{"compound": "gas-phase ion-pair formation e⁻ + aniline → Ph⁺ + NH2⁻ + e⁻", "method": "ωB97M-V//ωB97X-D3(BJ)", "remark": "not checked against measurements", "thermodynamic energy threshold E_thr at 0 K [eV]": 11.89}
{"compound": "H-terminated Si(100)-(2×1) (one H per dimer atom)", "system": "Al atom (in AlCl2; bonded to 2 Cl, and to Si of the surface) of the adsorbed product of the step Si-H* + AlCl3 → Si-AlCl2* + HCl, coverage 0.85 per nm²", "method": "r2SCAN ΔSCF on r2SCAN+rVV10 geometries", "remark": "not checked against measurements; the product may have lower forms", "E_B(Al 2p3/2) − E_B(Al 2p3/2 of Al bonded to 3 Cl in gas-phase AlCl3) [eV]": -3.26, "Al 2p3/2 initial-state shift vs. Al bound to 3 Cl in AlCl3(g) [eV]": -0.94, "final-state contribution to the Al 2p3/2 core-level shift relative to Al bonded to 3 Cl in gas-phase AlCl3 [eV]": -2.32}